compound, symmetry, functional, result
TiCoIr6, P4/mmm, r2SCAN + SOC, magnetic anisotropy constant 0.12 MJ/m³; magnetic anisotropy energy 0.085 meV per magnetic atom
rhombohedral NiCrTe3 (nickel chromium telluride), R-3, r2SCAN + SOC, magnetic anisotropy constant 1.99 MJ/m³; magnetic anisotropy energy 0.74 meV per magnetic atom; magnetic anisotropy field 12 T; magnetic hardness parameter 3.95; bound on the energy product 32 kJ/m³
monoclinic intermetallic Mn2Ni5Zn2, C2/m, r2SCAN + SOC, magnetic anisotropy constant 0.16 MJ/m³; magnetic anisotropy energy 0.015 meV per magnetic atom
tetragonal intermetallic Ti2CrPt, P4/mmm, r2SCAN + SOC, magnetic anisotropy constant -0.76 MJ/m³; magnetic anisotropy energy -0.28 meV per magnetic atom
CrNi2Pt9, P4/mmm, r2SCAN + SOC, magnetic anisotropy constant -0.33 MJ/m³; magnetic anisotropy energy -0.12 meV per magnetic atom
orthorhombic intermetallic V3MoRh2, Cmmm, r2SCAN + SOC, magnetic anisotropy constant 0.0044 MJ/m³; magnetic anisotropy energy 0.0008 meV per magnetic atom
hexagonal intermetallic Ta2Fe3Sn, P6_3/mmc, r2SCAN + SOC, magnetic anisotropy constant 1.40 MJ/m³; magnetic anisotropy energy 0.26 meV per magnetic atom
Ni12ZnSi3, P4/mmm, r2SCAN + SOC, magnetic anisotropy constant -0.050 MJ/m³; magnetic anisotropy energy -0.010 meV per magnetic atom